{"compound": "silicon-I", "system": "C_Si-As_Si, charge -1, C3v symmetry, local vibrational mode: the only one, 2-fold degenerate", "method": "r2SCAN meta-GGA", "harmonic isotopic shift Δν relative to ¹²C on ¹³C labeling of the defect's C atom [cm⁻¹]": -24.7}
{"compound": "amorphous Ga-Zn oxide (Ga:Zn = 5:1)", "system": "O atom (neighbours Ga at 1.87 Å (which has 3 O), Ga at 2.05 Å (5 O), Zn at 2.11 Å (4 O), Ga at 2.16 Å (5 O); 2.61 Å from the defect) at an O vacancy (charge +1; the missing O was bonded to 2 Ga and 1 Zn; nearest metals Ga at 1.5 Å, Zn at 2.3 Å, Ga at 2.4 Å, Ga at 3.0 Å and Zn at 3.5 Å)", "method": "r2SCAN meta-GGA", "remark": "not checked against measurements; a learned potential made the glass; this form is never the stable one in HSE06", "¹⁷O Fermi contact term [MHz]": -47.0, "smallest-magnitude principal value of the ¹⁷O hyperfine tensor [MHz]": -34.4, "oxygen-17 principal hyperfine parameter A of intermediate magnitude [MHz]": -34.6, "oxygen-17 principal hyperfine parameter A of largest magnitude [MHz]": -71.9}
{"compound": "am-InGaZnO₄", "system": "O atom (bonded to 1 In and 3 Zn; 3.85 Å from the defect) at an O vacancy holding one H (charge -1; as H on metal; the missing O was bonded to 3 In and 1 Ga; nearest metals Ga at 1.5 Å, Zn at 1.9 Å, Ga at 2.2 Å, Zn at 3.2 Å and Ga at 3.3 Å)", "method": "LAK on r²SCAN geometries", "remark": "such values missed their lab check; a learned potential made the glass; metals trap two of the electrons, and in HSE06 such forms are almost never as stable as charge +1", "¹⁷O QCC (C_Q) [MHz]": 1.33}
{"compound": "In-Ga-O in the amorphous phase (In:Ga at. ratio 2:1)", "system": "O atom (bonded to 4 In; 3.60 Å from the defect) at an O vacancy (charge 0; the missing O was bonded to 3 In and 1 Ga; nearest metals In at 1.7 Å, In at 2.0 Å, Ga at 2.2 Å, In at 2.7 Å and Ga at 3.3 Å)", "method": "HSE06 on r²SCAN geometries", "remark": "such values missed their lab check; a learned potential made the glass; includes a lasting rearrangement of the glass", "¹⁷O QCC (C_Q) [MHz]": 2.36}
{"compound": "gaseous AlCl(NMe3)", "system": "name: chloro(trimethylamine)aluminium", "method": "binary-encounter-Bethe (BEB) theory on Hartree-Fock orbitals with an ωB97M-V threshold", "remark": "not checked against measurements", "total ionisation cross section σ_ion for 8 eV electrons [Å²]": 0.260, "total ionisation cross section σ_ion for 10 eV electrons [Å²]": 1.17, "total ionisation cross section σ_ion for 12 eV electrons [Å²]": 2.02, "total ionisation cross section σ_ion for 15 eV electrons [Å²]": 3.83, "total ionisation cross section σ_ion for 20 eV electrons [Å²]": 7.43, "total ionisation cross section σ_ion for 30 eV electrons [Å²]": 12.5}
{"compound": "NMe3 adsorbed on bare monoclinic WO3(001)", "system": "molecularly adsorbed at 0.92 per nm²", "method": "r²SCAN+rVV10", "deformation energy of the substrate [eV]": 0.40, "adsorbate deformation energy [eV]": 0.13, "interaction energy of the strained adsorbate and surface in the distortion/interaction analysis [eV]": -1.69, "non-local dispersion part of the adsorption energy [eV]": -0.46}
{"compound": "Sb-doped Ge (Fd-3m, 2.0×10²⁰ cm⁻³, 0.463 at.% substitutional Sb)", "system": "periodic array of neutral dopants, at the undoped r2SCAN lattice, conduction band edge taken at L", "method": "r2SCAN meta-GGA", "remark": "not checked against measurements", "SOC-induced change in EF − E_CBM (undoped host, rigid-band approximation, same electron concentration) [eV]": 0.000}
{"compound": "Ni_3 cluster on α-cristobalite SiO₂(101) with 4.9 single silanols per nm²", "system": "lowest-energy structure lying parallel to the surface", "method": "r²SCAN+rVV10", "remark": "the flat form isn't level", "shortest intracluster Ni–Ni distance [angstrom]": 2.15, "shortest distance to a surface O atom [angstrom]": 1.92, "Σq_Bader over the cluster atoms [e]": 0.13, "Σm_Hirshfeld over the cluster atoms (spin only) [μB]": 2.0, "cluster adhesion energy referenced to the unrelaxed gas-phase cluster in its supported shape (positive means bound) [eV]": 1.93}